Computed values

1. HfPt₄S₄Se₆ (space group Cm, no. 8), freestanding sheet, 2 monolayers: HSE06+D3(BJ) calculated E_gap 1.18 eV
2. AgNi₃Sn₃ (space group Cm, no. 8), (010) slab, film thickness 6.1 Å: HSE calculated E_gap 0.00 eV
3. KNaO₂Tl₂ (space group Cm, no. 8), (010) slab, film thickness 3.5 Å: GGA-PBEsol calculated E_gap 1.94 eV
4. cubic Li₂S: HSE06@PBE calculated E_gap 4.31 eV
5. CaIrSn (space group P-62m): HSE calculated E_gap 0.00 eV
6. Al₂Ga₃P₆Sc (space group C222, no. 21): HSE calculated E_gap 2.27 eV
7. GeSY (space group I4/mmm, no. 139), (100) slab, film thickness 7.5 Å: HSE calculated E_gap 0.00 eV
8. BiS₃Sc₄ (space group Pmmm, no. 47): DFT-LDA calculated E_gap 0.00 eV
9. Ag₅Zr (space group C2/m, no. 12), (110) slab, film thickness 11.0 Å: GGA-PBEsol calculated E_gap 0.00 eV
10. InY₂Zn (space group P4/mmm, no. 123), (110) slab, film thickness 10.1 Å: HSE calculated E_gap 0.00 eV
11. Ga₂InLa₄ (space group R-3m, no. 166), (10-11) slab, film thickness 8.9 Å: GGA-PBEsol calculated E_gap 0.00 eV
12. CoNiTiZn (space group F-43m, no. 216): HISS calculated E_gap 0.00 eV
13. Al₈Ru (space group I4/mmm, no. 139): r²SCAN+SOC calculated E_gap 0.00 eV
14. Br₂Cr (space group P4₂/mnm, no. 136), (001) slab, film thickness 3.7 Å: HSE calculated E_gap 2.57 eV
15. C₂PSbTi₄ (space group P-6m2, no. 187), (11-20) slab, film thickness 6.3 Å: HSE calculated E_gap 0.00 eV
16. Ga₃Hf₃NiRh₂ (space group P-62m, no. 189), (10-10) slab, film thickness 12.3 Å: HSE calculated E_gap 0.00 eV
17. CsKS₂ (space group Imm2, no. 44): DD-r²SCANH calculated E_gap 4.20 eV
18. CsSr2SbO5 (space group Immm): HSE12 calculated E_gap 4.65 eV
19. Br₆Cs₂Ta (space group P-3m1, no. 164), (0001) slab, film thickness 18.8 Å: WC calculated E_gap 0.00 eV
20. CGaHf₂ (space group R-3m, no. 166): HSE calculated E_gap 0.00 eV
21. O₁₅Sb₂Sr₅Ta₂ (space group P3m1, no. 156): r²SCAN0 calculated E_gap 5.75 eV
22. GaKS₂ (space group Pna2₁, no. 33): HSEsol calculated E_gap 3.75 eV
23. Ba3SrIn2Ga2O10 (space group P1): rMS-RPBEl calculated E_gap 1.89 eV
24. KZnSb (space group P-6m2), (11-20) surface, 9.0 Å film: HSE calculated E_gap 1.41 eV